When SrY2F8 (P4/mmm) is calculated with SevenNet-l3i5 (machine-learned potential), the Hill shear modulus is 37.28 GPa, the Young's modulus E in the Hill approximation is 94.86 GPa, the elastic modulus C11 is 148.2 GPa, the elastic modulus C12 is 49.81 GPa, the elastic modulus C13 is 33.33 GPa and the elastic modulus C33 is 107.1 GPa.
We ran PET-OMAD-S (machine-learned potential) on ScHfIn4 (F-43m) and found that its Hill shear modulus is 39.49 GPa, its Young's modulus E in the Hill approximation is 102.1 GPa, its elastic modulus C11 is 133.9 GPa, its elastic modulus C12 is 56.23 GPa, its elastic modulus C44 is 39.92 GPa and its νH is 0.293.
We ran SevenNet-0 (machine-learned potential) on Mg2CdS2Te (P3m1) and found that its Hill shear modulus is 17.86 GPa, its Young's modulus E in the Hill approximation is 48.70 GPa, its elastic modulus C11 is 81.29 GPa, its elastic modulus C12 is 52.37 GPa, its elastic modulus C13 is 42.28 GPa and its elastic modulus C33 is 97.12 GPa.
When LaRhNiSnSb (P4/nmm) is calculated with PET-OMat-S (machine-learned potential), the Hill shear modulus is 41.68 GPa, the Young's modulus E in the Hill approximation is 110.2 GPa, the elastic modulus C11 is 155.0 GPa, the elastic modulus C12 is 56.82 GPa, the elastic modulus C13 is 92.09 GPa and the elastic modulus C33 is 141.0 GPa.
When YScSb (I4/mmm) is calculated with PET-OMat-S (machine-learned potential), the Hill shear modulus is 40.18 GPa, the Young's modulus E in the Hill approximation is 100.6 GPa, the elastic modulus C11 is 103.7 GPa, the elastic modulus C12 is 47.19 GPa, the elastic modulus C13 is 44.02 GPa and the elastic modulus C33 is 134.3 GPa.
We ran PBEsol on Pb7SnSe8 (Fm-3m) (constrained to the Pb7SnS8 lattice) and found that its Hill shear modulus is 36.27 GPa, its Young's modulus E in the Hill approximation is 94.92 GPa, its elastic modulus C11 is 214.4 GPa, its elastic modulus C12 is 16.80 GPa, its elastic modulus C44 is 15.66 GPa and its νH is 0.309.
We ran r²SCAN on Ba2CdSeO6 (Fm-3m) and found that its Hill shear modulus is 67.63 GPa, its Young's modulus E in the Hill approximation is 172.9 GPa, its elastic modulus C11 is 216.2 GPa, its elastic modulus C12 is 87.21 GPa and its elastic modulus C44 is 69.78 GPa.
When FePdNi (I4mm) is calculated with EAM (force field), the Hill shear modulus is 40.52 GPa, the Young's modulus E in the Hill approximation is 111.4 GPa, the energy per atom referenced to the C2/m structure is 4.81 meV/atom, the νH is 0.375, the aggregate compressional wave velocity VP is 4.567 km s⁻¹ and the polycrystalline transverse sound velocity is 2.042 km s⁻¹.
We ran MACE-MPA-0 (machine-learned potential) on Ti2W3Ni (C2) (remark: doubtful: the cell is unstable against strain in DFT) and found that its Hill shear modulus is 41.28 GPa, its Young's modulus E in the Hill approximation is 116.7 GPa, its νH is 0.414, its aggregate compressional wave velocity VP is 4.721 km s⁻¹, its polycrystalline transverse sound velocity is 1.809 km s⁻¹ and its Debye temperature (elastic) is 245.1 K.
When PbZrN2 (R-3m) is calculated with PBEsol, the Hill shear modulus is 97.92 GPa, the Young's modulus E in the Hill approximation is 244.0 GPa, the elastic modulus C11 is 312.5 GPa, the elastic modulus C12 is 83.70 GPa and the elastic modulus C13 is 82.64 GPa.
When NbMnAs (P-62m) is calculated with SevenNet-0 (machine-learned potential) (remark: not the ground state), the Hill shear modulus is 31.78 GPa, the Young's modulus E in the Hill approximation is 90.31 GPa, the elastic modulus C11 is 227.4 GPa, the elastic modulus C12 is 171.9 GPa, the elastic modulus C13 is 174.9 GPa and the elastic modulus C33 is 216.3 GPa.
When Mg2ScBiO6 (R3) is calculated with PBEsol, the Hill shear modulus is 79.44 GPa, the Young's modulus E in the Hill approximation is 201.9 GPa, the elastic modulus C11 is 263.2 GPa, the elastic modulus C12 is 109.4 GPa and the elastic modulus C13 is 89.36 GPa.